Computed values

Compound; Symmetry; Case; Functional; Formation energy E_f [eV]
KBiS2; P-3m1; neutral K vacancy, 36-atom cell, from the pure elements; DFT-PBEsol; 2.87
In5As2Sb3; C2/m; neutral Sb-on-In antisite (site 1 of 3), 30-atom cell, from the pure elements; PET-OMat-S (machine-learned potential); 0.12
tetragonal La2Rh3ZnP4; P-4m2; neutral vacant P site (site 2 of 3), 30 atoms per supercell, pure elements as reference; PET-OMat-S (machine-learned potential); 1.65
monoclinic CoNi7Ge4; Pm; neutral vacant Ni site (site 5 of 7), 24 atoms per supercell, pure elements as reference; PET-OMat-S (machine-learned potential); 0.70